Calculated properties

ZrSnPtS6 (No. 156); PET-OMAD-S+D3(BJ) (machine-learned potential) (remark: doubtful: it relaxed to a cell whose proportions differ from the given one's by over 8%); frequency of the lowest Γ-point optical mode (negative values denote imaginary frequencies): 37.93 1/cm
Mg2Pd2Al (Immm), +1% uniaxial strain along [001]; DFT (r2SCAN); frequency of the lowest Γ-point optical mode (negative values denote imaginary frequencies): 83.66 1/cm
Na2LaBiS4 (No. 10); DFT (r2SCAN); frequency of the lowest Γ-point optical mode (negative values denote imaginary frequencies): 39.99 1/cm; one-third of the trace of the high-frequency dielectric tensor: 5.968; isotropically averaged refractive index n(λ → ∞): 2.443
BaGa2Ge2 (I4/mmm); DFT (PBEsol); frequency of the lowest Γ-point optical mode (negative values denote imaginary frequencies): 73.24 1/cm; phonon contribution to the basal-plane electrical resistivity at 300 K: 37.15 uOhm cm; phonon-limited electrical resistivity ρ_c at 300 K: 70.29 uOhm cm; electron-phonon mass enhancement parameter λ: 1.260; electron mean free path at 300 K: 3.853 nm
W2SiP (No. 99); DFT (r2SCAN); frequency of the lowest Γ-point optical mode (negative values denote imaginary frequencies): 156.4 1/cm
ZrAuCuZn (No. 216); DFT (PBEsol); frequency of the lowest Γ-point optical mode (negative values denote imaginary frequencies): 104.4 1/cm
selenious anhydride (SeO2) (No. 15); r2SCAN+D3(BJ) (remark: doubtful: it relaxed to a cell whose proportions differ from the given one's by over 8%); frequency of the lowest Γ-point optical mode (negative values denote imaginary frequencies): 113.1 1/cm
Fe4ZrSi3 (No. 123); DFT (PBEsol); frequency of the lowest Γ-point optical mode (negative values denote imaginary frequencies): 175.4 1/cm
4H-germanium, ε_biax = +3.6% in the (11-20) plane; DFT (r2SCAN); frequency of the lowest Γ-point optical mode (negative values denote imaginary frequencies): 52.20 1/cm
Na2ScSbTe4 (No. 10); MACE-MPA-0 (machine-learned potential); frequency of the lowest Γ-point optical mode (negative values denote imaginary frequencies): 39.14 1/cm
BaGeTe2 (No. 166); DFT (PBEsol); frequency of the lowest Γ-point optical mode (negative values denote imaginary frequencies): 51.23 1/cm; one-third of the trace of the high-frequency dielectric tensor: 13.00; isotropically averaged refractive index n(λ → ∞): 3.605
Zr2CuH2 (No. 139); DFT (PBEsol); frequency of the lowest Γ-point optical mode (negative values denote imaginary frequencies): 129.3 1/cm
In2Al2N3As (No. 6), ε_biax = -3% in the (001) plane; DFT (r2SCAN); frequency of the lowest Γ-point optical mode (negative values denote imaginary frequencies): 56.80 1/cm
RbScTe2 (No. 194), ε_biax = +0.8% in the (0001) plane; DFT (r2SCAN); frequency of the lowest Γ-point optical mode (negative values denote imaginary frequencies): 31.68 1/cm; one-third of the trace of the high-frequency dielectric tensor: 6.826; isotropically averaged refractive index n(λ → ∞): 2.613
HgMg3SeTe3 (No. 156); hybrid DFT (HSE06); frequency of the lowest Γ-point optical mode (negative values denote imaginary frequencies): 24.11 1/cm
CuZn3Te4 (No. 215), ε_biax = -2% in the (110) plane; DFT (PBEsol); frequency of the lowest Γ-point optical mode (negative values denote imaginary frequencies): 51.91 1/cm
Li2CdI4 (No. 111), ε_biax = -1.2% in the (001) plane; r2SCAN+D3(BJ)-ATM; frequency of the lowest Γ-point optical mode (negative values denote imaginary frequencies): 39.03 1/cm; one-third of the trace of the high-frequency dielectric tensor: 3.589; isotropically averaged refractive index n(λ → ∞): 1.895; Δn (n_e − n_o): 0.000
Ba2AgAuO4 (C2/m); hybrid DFT (HSE06); frequency of the lowest Γ-point optical mode (negative values denote imaginary frequencies): 44.32 1/cm
NiZnGa (No. 38); DFT (r2SCAN); frequency of the lowest Γ-point optical mode (negative values denote imaginary frequencies): 65.50 1/cm
Ga2AlP2As (Imm2); DFT (PBEsol); frequency of the lowest Γ-point optical mode (negative values denote imaginary frequencies): 92.88 1/cm; one-third of the trace of the high-frequency dielectric tensor: 10.45; isotropic average of the lattice thermal conductivity tensor at 300 K: 36.57 W m⁻¹ K⁻¹; Tr(κ_L)/3 at 300 K with zero isotopic mass variance: 37.40 W m⁻¹ K⁻¹; isotropically averaged refractive index n(λ → ∞): 3.233
Al3PAsSb (No. 156); PET-OMAD-S (machine-learned potential); frequency of the lowest Γ-point optical mode (negative values denote imaginary frequencies): 36.89 1/cm
Ru2Si (No. 225), external pressure of 12 GPa; hybrid DFT (HSE06); frequency of the lowest Γ-point optical mode (negative values denote imaginary frequencies): 183.2 1/cm
V2Sn (No. 139), ε_biax = +1% in the (100) plane; hybrid DFT (HSE06); frequency of the lowest Γ-point optical mode (negative values denote imaginary frequencies): 173.2 1/cm
BiMoN3 (No. 63), (001) plane strained biaxially by -3%, remaining dimensions unchanged; hybrid DFT (HSE06); frequency of the lowest Γ-point optical mode (negative values denote imaginary frequencies): 17.73 1/cm